Computed values

compound  symmetry  system  theory  remark  mean electron mass [electron masses]  expt.
CsMg3ZnPAs2  Pmm2, orthorhombic  -  r²SCAN  -  0.29  -
C4H8Cl2N8Zn  P2_1/c, monoclinic  P = 6 GPa  rVV10  -  2.02  -
MgB4  Pnma, orthorhombic  (100) biaxial strain, ε∥ = +2.4%, ε⊥ = 0  PBEsol  -  0.43  -
Rb2TiWN4  I-4, tetragonal  (001)-plane biaxial strain: +2%  HISS+SOC  -  0.56  -
Kr  Im-3m, cubic  -  HSE06+D3  -  0.53  Kr (solid, Fm-3m): electron mass 0.5 m_e (from Wannier series of methyl iodide impurity, impurity absorption spectra)
Ca3AsClBr2  P4/mmm  -  HSE06  -  0.41  -
C8H12S4  P-1, triclinic  P = 3 GPa  rVV10  -  1.65  -
monoclinic CaSi2O5  -  -  PBEsol  -  0.44  -
Ga2YB2N5  R3m, rhombohedral  -  TM  -  0.33  -
Sr2ZnWO6  Fm-3m  -  r²SCAN+rVV10  -  1.63  -
Li2GeI4  I4/mmm, tetragonal  -  LDA  -  0.14  -
K2CdSnBr6  R3, rhombohedral  -  PBEsol  -  0.39  -
ordered CdS0.75Se0.25  Pm, monoclinic  strained +4.5% in shear between [100] and [001]  PBEsol  -  0.10  -
CuSiO3  Pmma, orthorhombic  (001)-plane biaxial strain: -2.4%  r²SCAN+D3(BJ)  not the ground state; doubtful  2.11  -
In3Ga2P2As3  Imm2  -  r²SCAN  -  0.05  -
CaPb2Br6  R-3m, rhombohedral  -  rVV10  -  0.40  -
B3 BeS  -  (001)-plane biaxial strain: +2%  r²SCAN  -  0.38  -
C6H22F4N2Sn  P-1, triclinic  -  mBEEF  -  0.85  -
SbGaS3  R3m, rhombohedral  -  r²SCAN+rVV10  -  0.39  -
ordered In0.75Ga0.25S  Cm, monoclinic  (100) biaxial strain, ε∥ = +2%, ε⊥ = 0  r²SCAN+D3(BJ)  -  0.18  -
LiYPo2  R-3m  -  TM  -  0.37  -
CdI3  C2  -  mBEEF  doubtful  1.59  -
C8H4N2S2  P2_1/c, monoclinic  P = 4.5 GPa  HSE06+D3  -  3.93  -
GaAl2P2As  P3m1, trigonal  -  HSE06  -  0.38  -